1. SnInSb (F-43m, #216): GGA-PBEsol (remark: doubtful) N(E) within ~0.4 eV of E_F 0.350 states/eV per atom
2. Bi2HgSn2(100) (P-1, #2), 17.6 Å film: HSE (remark: doubtful: it includes the strain energy of another functional's geometry) surface energy σ 0.4 J/m^2
3. LiCdInTe2Se (P1): GGA-PBEsol G_VRH 12.28 GPa, VRH-averaged elastic modulus E 32.46 GPa, mixing enthalpy with respect to Cm LiCdInSe3 and Cm LiCdInTe3 -9.302 meV atom⁻¹, isotropic Poisson ratio (VRH) 0.321, polycrystalline P-wave velocity 3.010 km/s, polycrystalline transverse sound velocity 1.544 km/s
4. Al2SrTe4 (Cccm, #66), point defect V_Al^0, 28-atom cell: GGA-PBEsol (remark: doubtful) total magnetic moment per cell 0.331 μ_B, maximum site-projected spin moment 0.079 μ_B
5. palladium diselenide, film with its surfaces parallel to the (11-20) planes, about 8 Å thick, with Sn for the outermost Pd: GGA-PBEsol theoretical band gap 0.0 eV
6. H-phase AlTi2N, point defect Pb_Ti, 25% Pb: TASK (remark: doubtful: the average over energy may be far from the value at the Fermi level itself, and can even change the other way) N(E) within ~0.4 eV of E_F 0.404 states/eV per atom
7. Ru3MnV2(101) (P4/mmm, #123), 11.3 Å film: GGA-PBEsol (remark: not the ground state) mean distance to the closest neighbouring atom 2.472 Å, film thickness (nucleus to nucleus) 9.937 Å, min. internuclear distance 2.301 Å
8. Au4Y2Mg3, film with its surfaces parallel to the (10-10) planes, about 8 Å thick (on the ordered crystal's own axes), with Ag for the outermost Au: rMGGAC theoretical band gap 0.0 eV
9. β-Ge3N4 (P63/m): DD-r²SCANH theoretical maximum gap around the Fermi energy 4.280 eV, theoretical occupied-unoccupied gap 4.280 eV
10. WTa2TiN4 (P3m1, #156): HSE N(E) within ~0.4 eV of E_F 0.171 states/eV per atom
11. HfRb4Te4 (I-42m, #121): r²SCAN+SOC (remark: doubtful) m_h* (harmonic average over directions) 2.151 m0
12. Ti3CAsN (P-3m1, #164), point defect V_C^0, 48-atom cell, from the pure elements: BEEF-vdW (remark: doubtful: it includes the strain energy of another functional's geometry) formation energy E_f 2.2 eV
13. Ga4Mn (R-3m, #166), point defect Ta_Mn, 1 in 6: SevenNet-0 (machine-learned potential) substitution energy 1.1 eV
14. AgLuCs2Br6 (Fm-3m, #225): r²SCAN unit-cell parameter a 11.18 Å
15. Ga2CuAuO4 (P-6m2, #187): MACE-MPA-0+D3(BJ) (machine-learned potential) ΔH_f -1.4 eV atom⁻¹
16. InSc3Mg(001) (Cmcm, #63), 9.3 Å film: vdW-DF3-opt1 N(E) within ~0.2 eV of E_F 1.386 states/eV per atom